1. UReB4(010) slab (space group Cmmm, orthorhombic), film 4.6 angstroms in thickness: r2SCAN meta-GGA surface energy per unit area 2.84 J/m²
2. Ir3Zn(100) slab (space group I4/mmm, tetragonal), film 7.6 angstroms in thickness: r²SCAN+D3(BJ) surface energy per unit area 3.16 J/m²